Computed values

formula & symmetry & system & functional & remark & result \\
\hline
CCHC* dissociation into CHC* and C* on Ir(211) & - & - & r2SCAN+rVV10//rev-vdW-DF2 & the same calculation in rev-vdW-DF2 missed its lab check & activation barrier relative to the adsorbed reactant 1.31 eV \\
rock salt AlN with B on 2.08% of the cation sites & - & stress-free, one quasi-random Al47BN48 cell & DFT (r2SCAN) & the same calculation in r2SCAN+rVV10 missed its lab check & relative energy with respect to the wurtzite phase 365.0 meV per formula unit \\
free-standing rutile (P42/mnm) SnO₂(100) slab with 6 cation layers & - & in-plane lattice: relaxed, reference area: as cut, surfaces: bare & r2SCAN+rVV10 & not checked against measurements; the k-mesh can miss a band edge & ionisation energy I (mean of top and bottom faces) 8.54 eV; E_vac − E_CBM averaged over both faces 6.31 eV; theoretical band gap (counting any surface states) 2.22 eV \\
gaseous Y(OiPr)3 & - & - & PBE0-D3(BJ) & - & coordination bond length Y-O, central atom to ligand 2.026 Å; partial charge on the central Y from IAO population analysis 1.41 e; central-atom Y charge from Bader charge analysis 2.24 e \\
amorphous 1:3:2 indium-gallium-zinc oxide & - & O atom (neighbours Ga at 1.86 Å (which has 3 O), Ga at 1.88 Å (4 O), In at 2.23 Å (5 O); 3.09 Å from the defect) at an O vacancy (charge +1; the missing O was bonded to 1 In, 1 Ga and 1 Zn; nearest metals Ga at 1.7 Å, Zn at 2.0 Å, In at 2.5 Å, Ga at 3.1 Å and In at 3.4 Å) & HSE06 on r2SCAN geometries & a learned potential made the glass; this form is never the stable one in HSE06 & local s spin magnetization inside the PAW sphere 0.006 electrons; p-orbital spin population in the atom's PAW sphere 0.071 electrons \\
solid Ta2I10 & - & molecular crystal, space group P-1, 1 formula unit per primitive cell, hypothetical packing copied from the Nb analogue & rev-vdW-DF2 & - & ρ 5.890 g/cm^3 \\
InP (F-43m) with 6.25% of the P atoms replaced by Si (1.2×10²¹ cm⁻³) & - & periodic dopant array, charge state q = 0, cell fixed to the undoped r2SCAN+rVV10 lattice, no SOC & DFT (r2SCAN) & not checked against measurements & VBM position above EF 0.227 eV; E_CBM − EF 1.240 eV \\
Pca2₁ ZrO₂ with 25% Sn on the cation sites & - & zero external stress, one Zr₂₄Sn₈O₆₄ SQS supercell, one domain, index 1 for the long axis and 3 for the polar axis, pointing along P relative to fluorite & DFT (PBEsol) & not checked against measurements & e33 -2.96 C m⁻²; e31 -4.52 C m⁻²; e32 -2.74 C m⁻²; e15 -0.68 C m⁻²; e24 0.32 C m⁻² \\
a-Ta₂O₅ (4.7 OH/nm²) & - & reaction [C6H5N]H* + Ru(EtCp)2 → [C6H5N]Ru(EtCp)* + EtCpH (Ru(EtCp)2 = bis(ethylcyclopentadienyl)ruthenium) at a full inhibitor layer of aniline (bound by aniline + OH* → C6H6N* + H2O; 3.9 per nm²), less one molecule per cell,, 1.27 nm² supercell, gas pressure 10 Pa & transition-state theory on optB88-vdW//r2SCAN+rVV10 & not checked against measurements; crowded by its periodic images; one patch of a glass that a learned potential made; the slab has a lower form; with estimated vibrations & log10 of the rate constant from the adsorbed state in s⁻¹ at 250 °C -12.7 \\
second transition state in the aqueous cleavage of the Si-H bond of Si(SiH3)(CH3)(OH)-H (a cluster model of silicon with carbon) by water & - & 3 further explicit waters, in pure water, associative path; at this point: Si-H breaks and 2 H transfers & ωB97M-V/SMD//B3LYP-D4 & - & Wiberg bond order (WBO) of the silicon–hydrogen bond to the leaving group 0.52; q_IAO(central Si) 1.22 e; IAO charge on the leaving H -0.35 e \\
CuAl2 & I4/mcm & free-standing 0.57 nm thick (110) film, 5 atomic layers, both faces Al-terminated and cut 1.35 Å above the next Al layer, with 4.9 Cl atoms/nm² adsorbed in an ordered layer on the top face, 300 K, current along [001] & DFT (r2SCAN) & not checked against measurements & Sharvin conductance per unit width 4.37 G₀/nm; ballistic conductance normalised to cross-sectional area 0.599 ×10¹⁵ S/m²; Sharvin conductance per unit area relative to the bulk value 0.537; conductivity relative to bulk at the same constant relaxation time 0.245; ballistic conductance ratio G/G_clean (same crystallographic direction) 0.673 \\
monoclinic HfO₂ & P2₁/c & Rh replacing Hf (Rh_Hf) & hybrid DFT (HSE06) & less sure for a partly filled d or f shell; a charge may not be stable; the host's gap may be too narrow & E(-2/-1) - E_VBM 4.17 eV; E_CBM - E(-2/-1) 1.51 eV; E(-3/-2) - E_VBM 4.31 eV; E_CBM - E(-3/-2) 1.37 eV \\